First-principles data

r²SCAN+rVV10, without spin-orbit coupling, averaged at 300 K, over all directions run on Ba3Sc2O6 (I4/mmm) finished: mean hole mass = 1.61 mₑ
r²SCAN+rVV10, averaged at 300 K run on Na2WO4 (Fd-3m) finished: mean hole mass = 6.86 mₑ
a calculation of effective masses (r²SCAN on HSE06's structure, without spin-orbit coupling) run on Cu2InBS4 (I-4) finished: mean hole mass = 1.50 mₑ, hole mass in the lightest direction = 1.35 mₑ, hole mass in the heaviest direction = 1.95 mₑ, density-of-states mass of the holes = 4.88 mₑ, holes' distance to the next band at their edge = 0.82 eV, holes' least distance to the next band, among the states near their edge = 0.01 eV
r²SCAN+rVV10, averaged at 300 K run on Nb2MoO6 (P42/mnm) finished: mean hole mass = 1.25 mₑ
r²SCAN, without spin-orbit coupling, averaged at 300 K, over all directions run on Zn2Al2O5 (R3m) finished: mean hole mass = 3.02 mₑ
r²SCAN, averaged at 300 K, over all directions run on SrCeN2 (R-3m) finished: mean hole mass = 1.13 mₑ
r²SCAN+rVV10, without spin-orbit coupling, averaged at 300 K, over all directions run on GdBiTe3 (R3m) finished: mean hole mass = 0.67 mₑ
r²SCAN+rVV10, without spin-orbit coupling, averaged at 300 K, over all directions run on tetragonal BaO2 finished: mean hole mass = 2.86 mₑ
r²SCAN+rVV10, without spin-orbit coupling, averaged at 300 K, over all directions run on SrZnO2 (Pnma) finished: mean hole mass = 2.23 mₑ
r²SCAN, averaged at 300 K, over all directions run on Bi2WO6 (C2/m) finished: mean hole mass = 2.76 mₑ
r²SCAN, averaged at 300 K, over all directions run on Cu7PS6 (P213) finished: mean hole mass = 5.14 mₑ
r²SCAN, averaged at 300 K, over all directions run on MgCd3S4 (P-43m) finished: mean hole mass = 1.06 mₑ